First-principles data

When the etch step (*O)3Si(SH) + HCl(g) → (*O)3SiCl + H2S(g) (HCl replacing SH) on α-cristobalite SiO2(101) with 4.9 single silanols per nm² (1.63 nm² cell) is calculated with HSE06-D3(BJ)//r²SCAN+rVV10 with a ωB97M-V cluster correction (remark: r2SCAN+rVV10 missed its lab check on barriers; a higher saddle may lie on the way; a lower path may exist; the saddle covers only a later part of the step), the activation barrier (from the adsorbed state) is 1.39 eV and the overall barrier (largest rise from any state to a later one, desorption included) is 1.39 eV.
When the reaction Cl* + H* → HCl(g) (recombinative desorption) at neighbouring atoms of two dimers in one row (Ge-Cl and Ge-H) on otherwise H-covered Ge(001)-2×1, strained by −1.5% in its plane (2.48 nm² cell) is calculated with rev-vdW-DF2//r²SCAN+rVV10 (remark: r2SCAN+rVV10 missed its lab check on barriers; no saddle was found), the activation barrier is 1.91 eV and the overall barrier (largest rise from any state to a later one, desorption included) is 1.91 eV.
We ran HSE06-D3(BJ)//r²SCAN+rVV10 on the etch step (*N)2(*NH)Si(OH) + H2O(g) → (*N)2Si(OH)2···*NH2 (H2O adding across the Si-N back bond (to *NH), with a neighbouring group of the surface as the proton's relay) on non-crystalline Si$_3$N$_4$ with surface concentrations [NH$_2$] = 4.3 nm⁻² and [NH] = 4.3 nm⁻² (Si site, starting neighbours O 1.64 Å, N 1.71 Å, N 1.79 Å, N 1.86 Å, 1.16 nm² surface cell) (remark: r2SCAN+rVV10 missed its lab check on barriers; its edge-sharing tetrahedra may be unusually reactive; one patch of a glass that a learned potential made; one site of one small amorphous model; other bonds change too; the surface is metastable, as it has a lower form) and found that its activation barrier (from the adsorbed state) is 2.79 eV, its transition-state energy (relative to the separated reactants) is 2.04 eV and its reverse barrier is 4.40 eV.